Computed values

HISS predicts that the (11-20) surface of YCuP in P-6m2 (9.7 Å film) (remark: doubtful: it includes the strain energy of another functional's geometry) has a γ_surf of 1.6 J/m2.
DFT (PBEsol) gives the (010) surface of HfTiGe4 in Amm2 (3.7 Å film) a γ_surf of 1.7 J/m2.